First-principles data

[HSE06+D3(BJ)//r2SCAN+rVV10] single iron adatom on the clean (100) surface of silicon with a p(2×2) buckled-dimer reconstruction, unreacted with the surface (remark: the same calculation in r2SCAN+rVV10 missed its lab check; an atom lies within the surface; the intact adatom is only metastable): energy gain on adsorption of an isolated atom, E(slab) + E(free atom) − E(adatom/slab) = 2.70 eV